Within transition-state theory on rev-vdW-DF2//r2SCAN+rVV10, the reaction Ru(EtCp)2 → C14H17Ru* + H* (by C-H scission, on the surface's metal atoms; Ru(EtCp)2 = bis(ethylcyclopentadienyl)ruthenium) on W(110) surface covered by half a monolayer of oxygen on triply coordinated sites in a (2×1) pattern (1.13 nm² surface unit cell, gas-phase pressure of 10 Pa) (remark: this method missed its lab check on sticking probabilities; assumes that the H is carried off) is found to have a log10 of the net turnover frequency in s⁻¹ at 150 °C, neglecting competing reactions of 2.8, a log10 of the net turnover frequency in s⁻¹ at 250 °C, neglecting competing reactions of 2.1, a log10 of the net turnover frequency in s⁻¹ at 350 °C, neglecting competing reactions of 1.6 and a log10 of the net turnover frequency in s⁻¹ at 450 °C, neglecting competing reactions of 1.3.
Within HSE06-D3(BJ)//r2SCAN+rVV10, the reaction C8H18O3P* + H2O → OctPO3H2 + OH* at a full inhibitor layer of octylphosphonic acid (bound by OctPO3H2 + OH* → PC8H17O3* + H* + H2O; 5.0 per nm²) on amorphous HfO2 with 6.7 OH per 100 Å² of surface (lateral cell area: 1.19 nm²) (remark: r2SCAN+rVV10 missed its lab check on layers' densities and losses; one patch of a glass that a learned potential made; other bonds change too) is found to have a final-state energy with products adsorbed, relative to reactants at infinite separation of 0.41 eV, an energy of the separated products relative to the separated reactants of 1.80 eV and a product desorption energy of 1.40 eV.
The reaction Ru(tmm)(CO)3 → Ru(tmm)(CO)2* + CO* (Ru(tmm)(CO)3 = tricarbonyl(trimethylenemethane)ruthenium) at a full inhibitor layer of isopropanol (bound by iPrOH → C3H7O* + ½ H2; 5.0 per nm²) on pristine (100) surface of TiN (lateral cell area: 1.78 nm²) was studied in optB88-vdW//r2SCAN+rVV10 (remark: not checked against measurements), where its saddle-point energy relative to the isolated reactants equals 1.71 eV, its activation barrier relative to the adsorbed state equals 2.27 eV, its transition-state destabilization by the inhibitor (positive if raised), inhibited minus uninhibited surface at their respective best sites equals 2.28 eV and its final-state energy with products adsorbed, relative to reactants at infinite separation equals 0.57 eV.
Within r2SCAN+rVV10, the reaction HfCp(NMe2)3 → C11H22HfN3* + H* (by C-H scission; HfCp(NMe2)3 = (cyclopentadienyl)tris(dimethylamido)hafnium) at a full inhibitor layer of benzenethiol (bound by PhSH → C6H5S* + ½ H2; 1.9 per nm²), less one molecule per cell, on bare Ru(0001) surface (lateral cell area: 1.57 nm²) (remark: not checked against measurements; the inhibitors move aside, over an unknown barrier) is found to have a final-state energy with products adsorbed, relative to reactants at infinite separation of -2.46 eV.
The reaction Ru(tmm)(CO)3 → Ru(tmm)(CO)2* + CO* (Ru(tmm)(CO)3 = tricarbonyl(trimethylenemethane)ruthenium) at a full inhibitor layer of ethanol (bound by EtOH → C2H5O* + ½ H2; 4.7 per nm²), less one molecule per cell, on bare Cu(111) surface (1.48 nm² surface unit cell, gas-phase pressure of 10 Pa) was studied in transition-state theory on r2SCAN+rVV10 (remark: not checked against measurements; from a constrained structure, not a true saddle; the inhibitors move aside, over an unknown barrier; the top is only an upper limit; the top may be a constrained point on the way into the layer; with estimated vibrations), where its log10 of the pre-exponential factor for the reaction from the adsorbed state in s⁻¹ at 250 °C equals 12.6.
The reaction O-[C3H9Si]* + Cu(hfac)2 → O-Cu(hfac)* + [C3H9Si]hfac (Cu(hfac)2 = bis(hexafluoroacetylacetonato)copper) at a full inhibitor layer of (dimethylamino)trimethylsilane (bound by SiMe3(NMe2) + H* → SiC3H9* + C2H7N; 0.7 per nm²) on methylated amorphous SiO2 (a model of SiOCH), with 2.8 Si-CH3 and 1.4 OH per nm² (1.45 nm² cell, gas at 10 Pa) was studied in transition-state theory on r2SCAN+rVV10 (remark: not checked against measurements; an unconfirmed saddle; crowded by its periodic images; one patch of a glass that a learned potential made; the slab may have a lower form; with estimated vibrations), where its log10 of the net turnover frequency in s⁻¹ at 150 °C, neglecting competing reactions equals -14.7, its log10 of the net turnover frequency in s⁻¹ at 250 °C, neglecting competing reactions equals -12.4 and its log10 of the net turnover frequency in s⁻¹ at 350 °C, neglecting competing reactions equals -10.7.
Within r2SCAN+rVV10, Mo(CO)6 adsorbed on a full inhibitor layer of 3-hexyne (bound by hexyne → C6H9* + ½ H2; 3.3 per nm²) on bare Mo(110) surface (lateral cell area: 1.54 nm²) is found to have a shortest distance from the molecule's C to an inhibitor's H of 2.64 angstrom, a precursor Mo height relative to the top of the undisturbed layer (highest heavy atom) of 3.3 angstrom and a net QTAIM (Bader) charge of the adsorbed species of -0.03 e.